First-principles data

At the r2SCAN+rVV10 level, NaLiCdSiSe4 (Pc, No. 7) shows a volume per atom of 25.7 A^3/atom.
According to r2SCAN, BaTa2O6 (P63/mcm, No. 193) (element: O) has an energy to create one oxygen vacancy on a crystal facet of 5.88 eV.
At the r2SCAN level, the (011) Cs2PbTe2 surface (P-1, No. 2) shows a specific surface energy of 0.10 J m⁻².
According to PBEsol, Ca2GeSiN4 (I-4, No. 82) has a net spin moment of 0.00 μ_B/atom.
According to r2SCAN, Ni2SnTe3 (P21, No. 4) has a volume per atom of 21.4 A^3/atom.
At the r2SCAN level, MgHf2ZrC2N2 (I4/mmm) shows a crystallographic density Dx of 9.08 g/cm3, an E_compound − E_competing phases of 74 meV per atom, a cohesive energy (E_coh) of 6.93 eV/atom and a DOS at EF of 0.05 per eV per atom.
At the r2SCAN level, Cs2CaF4 (I4/mmm, No. 139) shows a calculated energy band gap of 7.04 eV.
According to HSE06 with spin-orbit coupling where it matters, at 300 K, MgCdZn2Be4Te8 (P-4) (carriers: holes) has a m*_DOS,h (HSE06) of 0.79 m₀.
According to r2SCAN, Mg8TiHg7 (I4/mmm, No. 139) has a volume per atom of 20.5 A^3/atom.
According to r2SCAN, KMn5Ge3 (P4/nmm) has a shear modulus G of 27 GPa and a Young's modulus of 60 GPa.
At the r2SCAN level, the (102) SrRhGe3 surface (P4/nmm, No. 129) shows a work function φ of 4.03 eV.
According to r2SCAN, the (001) Rb2BaAu4 surface (I-42d, No. 122) (remark: perhaps lowered by a distortion) has a specific surface energy of 0.28 J m⁻².
According to r2SCAN, RuIr3O8 (Immm) has a volume per atom of 10.6 A^3/atom.
At the HSE06 level, PbCdBr4 (P2/c, No. 13) shows a calculated energy band gap of 3.93 eV.
According to r2SCAN, the (001) TaGeSi surface (P4/nmm, No. 129) has a work function φ of 4.36 eV.
At the r2SCAN+rVV10 level, the (11-20) Li2Ba2AgAsTe2 surface (P3m1, No. 156) shows a specific surface energy of 0.63 J m⁻².
According to rev-vdW-DF2, InO(NO3) (P21/c, No. 14) has a net spin moment of 0.00 μ_B/atom.
At the r2SCAN level, Zr3TeO8 (P-1, No. 2) shows a formation enthalpy of -3.03 eV/atom.
According to HSE06, SrHgS2 (R-3m, No. 166) has a calculated min. direct gap of 3.78 eV and a calculated Eg^SOC of 3.13 eV.
At the r2SCAN level, Ag5Ga6O12 (Pmmn) shows an incompressibility of 139 GPa.
According to r2SCAN, BaPbScTaO6 (R3m, No. 160) has an ε∞ (r2SCAN) of 5.18.
At the r2SCAN+rVV10 level, Lu2SeS2 (C2/c, No. 15) shows a shear modulus G of 32 GPa and a Young's modulus of 85 GPa.
At the r2SCAN+U+rVV10 level, Ni6V2W2O17 (R32) (remark: the magnetic order is undecided) shows a maximum atomic magnetic moment μ_max of 1.69 Bohr magnetons, a volume magnetization μ0M of 0.15 T and a FM stabilisation energy against the most favourable competing order of -2 meV per magnetic atom.
According to r2SCAN, Pt3Sb2 (Ibam, No. 72) has a net spin moment of 0.00 μ_B/atom.
According to r2SCAN, ordered Mg0.25Cd0.75Pd (I4/mmm, No. 139) has an incompressibility of 123 GPa.
According to r2SCAN, the (111) NiSi2 surface (Fm-3m, No. 225) has a r2SCAN molecular adsorption energy of H2S of -0.10 eV.
According to r2SCAN, NaLiBa3Ca5B6N12 (Cm, No. 8) has a formation enthalpy of -1.28 eV/atom.
At the DD-r2SCANH level, (SF6)(F2) (C2/m, No. 12) shows a calculated energy band gap of 12.25 eV.
According to r2SCAN+rVV10, Li29MgZnO(CN2)15(NH2) (Cm) has a crystallographic density Dx of 1.64 g/cm3, an E_compound − E_competing phases of 35 meV per atom and a cohesive energy (E_coh) of 4.80 eV/atom.
Measurements on MnO2 (β, P42/mnm) find a band gap of 0.26 eV. According to HSE06, MnO2 (Pnma, No. 62) has a calculated energy band gap of 2.41 eV.
At the r2SCAN level, Ti7O6N3 (P-31m) shows a weighted surface energy of the Wulff shape of 1.20 J m⁻², a percentage area of the main crystallographic form in the equilibrium habit of 82 %, a flatness of the minimum-surface-energy crystal shape of 1.27, an elongation of the equilibrium crystal shape of 1, a sphericity of the Wulff shape of 0.84 and a formation energy at a particle size of 5 nm of -2.584 eV/atom.
At the r2SCAN level, NdPbGe (Cmcm, No. 63) shows a crystallographic density Dx of 8.71 g/cm3, an E_compound − E_competing phases of 42 meV per atom and a DOS at EF of 0.42 per eV per atom.